Computed values

At the DFT (LDA) level, perovskite-phase BaTiO₃ with La occupying 4 of the Ba sites and Al occupying 4 of the Ti sites in 8 formula units (one quasi-random cell, stress-free) (remark: not checked against measurements) shows an energy of formation from the perovskites, 0.5 BaTiO₃ + 0.5 LaAlO₃ of 148.3 meV per formula unit.